Crystal; Space group; Case; Functional; Remark; Result
rhombohedral Ta-Mo compound Ta6Mo; R-3m, No. 166; niobium dopant on a tantalum site (next to 3 Mo and 11 Ta), 1 of 24 replaced; DFT-PBEsol; -; average DOS within approximately ±0.4 eV of the Fermi level 1.169 states/eV per atom
GaAl3B4N8; Cm; O substituting for N (site 3 of 8), 1 in 16; DFT-PBEsol; doubtful: the cells may differ in a second way, such as a distortion that only some of them made, so their differences needn't come from the stated change; substitutional energy 0.15 eV
LaTa2N4; Cmcm; Lu substituting for La, 1 in 6; DFT-r2SCAN; -; "lattice parameter along the a axis 3.179 angstrom; b 10.29 angstrom; cell length c 10.52 angstrom; average distance from the impurity site to the 6 nearest atoms 2.413 angstrom; atomic volume change ΔΩ/Ω_0 -1.200 %"
orthorhombic trivanadium heptaoxide; Pmmn, No. 59; neutral vanadium vacancy (7-fold site), calculated in a cell of 40 atoms; BEEF-vdW; -; "net spin magnetic moment per cell 1.001 μB; maximum local spin moment 0.827 μB"
tetragonal lithium copper tantalum selenide LiCu2TaSe4; P-42m, No. 111; chlorine dopant on a selenium site, 1 of 16 replaced; MACE-MPA-0 (machine-learned potential); -; substitutional energy -0.33 eV
hexagonal Ti-Co compound Ti5Co(10-10) surface; P63/mmc, No. 194; 14.1 Å thick film; WC; -; work function φ 3.12 eV
orthorhombic rubidium cobalt nickel sulfide Rb2Co2NiS4(110) surface; Fmmm, No. 69; 9.8 Å thick film; DFT-HSE06; -; conduction band minimum below the vacuum level 2.62 eV
tetragonal strontium copper gallium silicide SrCuGaSi2(100) surface; I-4m2, No. 119; 8.5 Å thick film; DFT-HSE06; -; theoretical VBM–CBM gap 0.00 eV
rhombohedral Rh-Co-Al compound RhCo2Al4; R-3m, No. 166; neutral aluminum self-interstitial, 28-atom supercell, referenced to the pure elements; r2SCAN+rVV10; -; energy of formation -1.04 eV
NbSe3; P21/m; -; PBEsol+DMFT; -; "largest screened d-shell local moment in the paramagnetic phase 0.113 μB; maximum instantaneous local moment of a d shell 1.680 μB; effective mass enhancement 1.085"
tetragonal niobium telluride Nb5Te4(110) surface; I4/m, No. 87; 7.3 Å thick film; DFT-PBEsol; -; average DOS within approximately ±0.2 eV of the Fermi level 0.794 states/eV per atom
monoclinic Sc-Zn-Pt compound Sc4ZnPt7; C2, No. 5; well-separated dopants; DFT-HSE06; -; average DOS within approximately ±0.4 eV of the Fermi level 0.219 states/eV per atom
tetragonal ditantalum silicide; I4/mcm, No. 140; palladium dopant on a silicon site, 1 of 8 replaced; BEEF-vdW; -; average DOS within approximately ±0.4 eV of the Fermi level 0.605 states/eV per atom
monoclinic Ti-Pt-Co-Cu compound TiPtCoCu; P21/m, No. 11; -; PET-OMat-S (machine-learned potential); -; ΔE_f -0.43 eV atom⁻¹
KGdTe4; P4/nbm; -; PBEsol+SOC; -; net magnetization 1.15 μB/atom
monoclinic Fe-Pd-Ni compound FePdNi4(110) surface; C2/m, No. 12; 9.6 Å thick film; DFT-HSE06; doubtful: the cells may be in different spin or electronic states, so their differences needn't come from the stated change; net magnetization 1.17 μB/atom